DFT results

Sc6Pt13In4 in Im-3m, No. 229 was studied in r2SCAN, where its In 5p PDOS per atom integrated over occupied states equals 2.3 and its DOS-weighted average of E − E_F over occupied In 5p states equals -4.22 eV.
Ca2Pt7GaSi3 in I-4m2, No. 119 was studied in r2SCAN, where its Pt 5d PDOS per atom integrated over occupied states equals 9.1, its DOS-weighted average of E − E_F over occupied Pt 5d states equals -3.82 eV, its Ga 4s PDOS per atom integrated over occupied states equals 1.3, its DOS-weighted average of E − E_F over occupied Ga 4s states equals -6.85 eV, its Ga 4p PDOS per atom integrated over occupied states equals 2.2 and its DOS-weighted average of E − E_F over occupied Ga 4p states equals -4.71 eV.
Nb6Ir7Al16 in Fm-3m, No. 225 was studied in r2SCAN, where its Nb 4d PDOS per atom integrated over occupied states equals 4.2, its DOS-weighted average of E − E_F over occupied Nb 4d states equals -2.26 eV, its Ir 5d PDOS per atom integrated over occupied states equals 8.2, its DOS-weighted average of E − E_F over occupied Ir 5d states equals -3.68 eV, its Al 3p PDOS per atom integrated over occupied states equals 2.2 and its DOS-weighted average of E − E_F over occupied Al 3p states equals -4.25 eV.
Within r2SCAN, Cu2CdSiTeSe3 in Cm, No. 8 is found to have a Cu 3d PDOS per atom integrated over occupied states of 9.8, a Cu 3d-band center vs. VBM (occupied states) of -1.87 eV, a Cd 4d PDOS per atom integrated over occupied states of 10, a Cd 4d-band center vs. VBM (occupied states) of -9.07 eV, a Si 3p PDOS per atom integrated over occupied states of 2.3 and a Te 5s PDOS per atom integrated over occupied states of 1.8.